Task: estimate the ωB97M(2)//PBE0-D3(BJ) result for the gas-phase reaction Nb(N(CH3)2)5 → NbH(N(CH3)2)4 + CH3NCH2 (remark: not checked against measurements).
Answer: reaction enthalpy at 298 K 161.0 kJ mol⁻¹

Q: What does HSE06 on r²SCAN geometries give for an In atom (neighbours O at 2.08, 2.09, 2.14, 2.18 and 2.19 Å; nearest metal Zn at 3.07 Å; 4.25 Å from the defect) at interstitial H (charge 0; as H on metal; nearest metals Zn at 1.7 Å, In at 2.3 Å, Zn at 2.4 Å, Zn at 2.6 Å and In at 3.2 Å) in indium zinc oxide (amorphous, 2 In per 1 Zn) (remark: a learned potential made the glass; the structure isn't a minimum in HSE06; this form is never the stable one in HSE06)?
A: The N_s↑ − N_s↓ in the atom's PAW sphere is -0.002 electrons, the atomic p spin population (PAW sphere) is 0.000 electrons and the d component of the site-projected spin magnetisation (PAW sphere) is 0.001 electrons.

Task: estimate the r²SCAN+rVV10//rev-vdW-DF2 result for the reaction H2* + Br* → HBr* + H* on Al-terminated Al3Ta(110) (remark: the same calculation in rev-vdW-DF2 missed its lab check).
Answer: transition-state energy relative to the separately adsorbed reactants 1.60 eV

Task: estimate the HSE06 on r²SCAN geometries result for hexagonal SiC (4H, P6₃mc) containing 7.6×10²⁰ P atoms/cm³ in place of 1.56% of the Si atoms (periodic supercell, dopant charge state q = 0, k site next to 4 C, undoped r2SCAN cell parameters, site point group 3m, SOC not included) (remark: this method missed its lab check; another form is close in energy, and other methods may prefer it).
Answer: cc component of the optical mass tensor for undoped host bands rigidly filled to the same electron density 0.559 m_e and m*_opt ⊥ c (undoped host, rigid bands, same n) 0.364 m_e

Task: estimate the r2SCAN meta-GGA result for brittle cleavage parallel to the (110) crystallographic plane of MoSi2 [I4/mmm] (C11b phase) (remark: this method missed its lab check; leaves out plastic flow and lattice trapping).
Answer: ideally brittle (Griffith) mode I toughness, minimised over crack front orientation 1.40 MPa m^0.5 and Griffith K_Ic for the toughest crack-front direction 1.48 MPa m^0.5

Task: estimate the r²SCAN+rVV10 result for the 6-cation-layer brookite TiO2(001) slab in vacuum (5 adsorbed H2O per face per 50 Å² surface unit cell, indices based on a 9.2 × 5.4 × 5.1 Å unit cell) (remark: not checked against measurements; some molecules are loosely bound and turn easily; sensitive to the arrangement of H).
Answer: average bond length of OH bonded to 2 cations on the surface with the lower vacuum level 2.07 Å, average Bader charge of OH bonded to 2 cations on the surface with the lower vacuum level -0.62 e, mean Bader charge of H2O bound to no cations (at the face with the lower vacuum level) 0.00 e, mean bond length of H2O with 1 nearest-neighbour cation at the face of lower vacuum energy 2.18 Å and average Bader charge of H2O bonded to 1 cation on the surface with the lower vacuum level 0.02 e

Q: What does HSE06 hybrid DFT give for an adatom of O on free-standing monolayer WS2 (2H) under 2% biaxial compression (remark: such values missed their lab check)?
A: The (-1/0) charge transition level above the VBM is 2.71 eV, the (-1/0) charge transition level below the CBM is -0.16 eV and the (0/-1) transition level referenced to vacuum is -3.32 eV.

Task: estimate the r²SCAN+rVV10//rev-vdW-DF2 result for the reaction CHCHCHCHC* → CHCHCHCH* + C* on Si-terminated C54-TiSi2(111) (remark: not checked against measurements; the surface itself rearranges).
Answer: reaction energy with each species adsorbed separately 0.16 eV

Task: estimate the ωB97M-V//ωB97X-D3(BJ) result for the gas-phase dissociation CF3CF=CHF⁺ → CF3CCHF⁺ (rearranged) + F (parent molecule: (Z)-1,2,3,3,3-pentafluoropropene) (remark: not checked against measurements).
Answer: fragmentation energy at 0 K 2.50 eV

Q: What does r²SCAN+rVV10 give for single W atom on freestanding 1T-PtS2 monolayer with two S vacancies at nearest sites on opposite faces (remark: not checked against measurements; the empty opening is metastable; a trap on the path costs more to leave)?
A: The penetration barrier through the sheet from the landing site is 0.10 eV.

Task: estimate the detailed balance with unit sticking on RPBE//rev-vdW-DF2 result for the Si-terminated TiSi(210) slab with CH3 adsorbed (bulk axes b < c < a) (remark: the same calculation in rev-vdW-DF2 missed its lab check on binding energies).
Answer: lg(k_des/s⁻¹) at T = 200 °C 2.8, lg(k_des/s⁻¹) at T = 300 °C 5.2 and lg(k_des/s⁻¹) at T = 400 °C 6.9

Task: estimate the ωB97M-V/SMD//B3LYP-D4 result for the second transition state in the aqueous cleavage of the Si-O bond of SiF2-O in the ring SiF2O(SiH2O)2 (a cluster model of strained SiO2) by H3PO4 (3 further explicit waters, etchant at 1 mol/L, associative path; at this point: H transfer).
Answer: WBI(Si–O_leaving) 0.42, IAO charge on the central Si atom 1.98 e and IAO atomic charge on the departing O atom -0.91 e